Simulation summary

| compound | space group | system | functional | result |
|---|---|---|---|---|
| CaCuAs | No. 157 | cadmium dopant on a copper site (Cd(Cu)), sublattice concentration 1/9 | r2SCAN | energy of substitution 0.68 eV |
| Sr2Ca2In2N | No. 141 | - | HSE06 | theoretical bandgap 0.00 eV |